First-principles data

When Rb₂AgNbS₄ (#70) is calculated with r2SCAN+rVV10, the net magnetization is 0.00 μB per atom.

We ran r2SCAN+rVV10 on the (10-14) face of selenium hexafluoride (SeF₆) (#148) and found that its surface formation energy is 0.11 J m⁻².

We ran r²SCAN on TcGaSi (I4mm) and found that its net magnetization is 0.00 μB per atom.

When V6CrSi (Pm-3) is calculated with r²SCAN, the volume per atom is 12.9 A^3/atom.

When Y3ScO6 (Ia-3) is calculated with HSE, the calculated energy gap is 5.36 eV.

We ran r²SCAN on the La₈Ti₈Sb₇PO₄₈(11-20) surface (#149) and found that its surface formation energy is 1.98 J m⁻².

We ran HSE on Lu17Al6OsO36 (P1) and found that its calculated energy gap is 2.42 eV.

We ran r2SCAN+rVV10 on Ba6Mn5O16 (Cmce) and found that its formation enthalpy is -2.73 eV per atom.